According to DFT-HSE06, a strontium–tantalum defect pair (Sr_Hf–Ta_Hf) in monoclinic HfO2 (P21/c) (ground-state configuration in each charge state) (remark: the supercell may bias an open shell's anisotropy; not checked against measurements) has a lowest eigenvalue of the elastic dipole tensor in charge state 0 (positive for lattice expansion) of 8.7 eV, a second-largest principal component of the elastic dipole tensor for charge state 0 (positive if the defect expands the lattice) of 13.0 eV and a largest eigenvalue of the defect force-dipole tensor at charge 0 (positive when the defect expands the lattice) of 20.5 eV.
According to DFT-HSE06, the iron interstitial in anatase TiO2 (in the most stable geometry along its diffusion pathway) (remark: not checked against measurements) has a V_rel (q = +3, EF = VBM) of 12.1 Å3 and a relaxation volume in charge state +3 with the Fermi level at the conduction band minimum of 11.4 Å3.
According to r2SCAN+rVV10, a short-circuited bottom SrRuO3(001) (SrO-terminated) / tetragonal P4mm PbTiO3(001) / top SrMoO3(001) (SrO-terminated) capacitor (17 cation planes thick, ending in TiO2, cubic perovskite SrRuO3 and cubic perovskite SrMoO3 strained to fit the film, abrupt single-domain model, polarized away from the top interface, planes counted from the interface that the polarization points away from) (remark: not checked against measurements) has an average Bader charge of the cations in cation plane 7 of 2.30 e, an average Bader charge of the cations in cation plane 8 of 1.43 e, an average Bader charge of the cations in cation plane 9 of 2.30 e, an average Bader charge of the cations in cation plane 10 of 1.43 e, an average Bader charge of the cations in cation plane 11 of 2.30 e and an average Bader charge of the cations in cation plane 12 of 1.43 e.
At the RPBE level, F diffusion along the coincidence interface of Rh(111) with bcc Ta(110) (6:5 lattice match, 19.5° rotation, strains of -0.4% and -2.4% in Ta) (remark: the same calculation in r2SCAN missed its lab check; an idealized interface; the defect probably lies lower away from the interface) shows an Ea along [-101], with any defect formation energy included of 0.61 eV.
At the r2SCAN+rVV10 level, the band of the symmetric Ru-O stretch of O bonded to two Ru (one mode per cell) at the reacting site after the step RuO4 → RuO3* + O* on bare Ru(0001) (1.0 nm² cell) (remark: such values missed their lab check in r2SCAN+rVV10; the product may have lower forms) shows an ω_harm of 620 1/cm.
At the non-spin-polarized r2SCAN+rVV10//rev-vdW-DF2 level, the reaction Al(C2H5)F* → Al(C2H5)* + F* on Ni2Al3(10-11) (remark: the same calculation in rev-vdW-DF2 missed its lab check; these minima needn't be the lowest) shows a forward energy barrier measured from the nearest reactant-side minimum along the reaction path of 0.204 eV and a reverse activation energy relative to the adjacent product-side local minimum of 0.017 eV.
At the rev-vdW-DF2 level, the dissociation of adsorbed Ir(CH2CHCH2)3 into adsorbed Ir(CH2CHCH2)2(CH2CCH2) and H on NH-precovered Ir(111) (5.6 NH per nm²) (slab area 1.61 × 10⁻¹⁴ cm² per cell) (remark: this method missed its lab check on clean surfaces' barriers; the layer has a lower arrangement that the search missed; the search may have missed a lower arrangement of the layer; it binds differently on the clean surface) shows a coverage-induced shift of the transition-state energy from its clean-surface value, both relative to the gas phase of 1.10 eV.
At the DFT-r2SCAN level, an O atom (bonded to 2 In and 2 Zn; 3.02 Å from the defect) at an O vacancy holding one H (charge +1; as H on metal; the missing O was bonded to 3 In; nearest metals In at 1.7 Å, In at 2.0 Å, In at 3.3 Å, Zn at 3.5 Å and In at 3.6 Å) in amorphous indium zinc oxide with an atomic In:Zn ratio of 2:1 (remark: such values missed their lab check; a learned potential made the glass; includes a lasting rearrangement of the glass) shows a NQCC C_Q for ¹⁷O of 2.58 MHz and an EFG tensor asymmetry of 0.77.
At the HSE06 on r2SCAN geometries level, a Zn atom (bonded to 5 O at 2.00 to 2.28 Å) in amorphous In-Ga-Zn-O (In:Ga:Zn = 3:2:1) (defect-free, melt-quenched sample 5) (remark: such values missed their lab check; a learned potential made the glass) shows a zinc-67 quadrupolar coupling C_Q of 22.2 MHz.
According to PBEsol ΔSCF on r2SCAN geometries, the hydrogen interstitial in sphalerite (ZnS) (charge +1, atom: Zn with 3 S at 2.25 Å, 2.1 Å from the defect) (remark: such values missed their lab check, which had only other elements) has a ΔBE(Zn 2p) vs. defect-free bulk of 1.04 eV.
At the PBEsol on HSE06 geometries level, a carbon–oxygen defect pair (C_N–O_N) in AlN (charge +1, spin 1/2, about C1 symmetry, nucleus: Al with 3 N at 1.87 to 1.91 Å and 1 C at 1.95 Å, 1.95 Å from the atom with the most spin) shows an e²qQ/h of ²⁷Al of 4.05 MHz and a Voronoi spin population of the atom of 0.025 electrons.
At the DFT-PBEsol level, a single Sn adatom on Si(100)-(2×1):H (1 H per Si dimer atom) (remark: the same calculation in r2SCAN+rVV10 missed its lab check on metal adatoms) shows an Ead, free-atom reference (negative for exothermic adsorption) of -2.287 eV.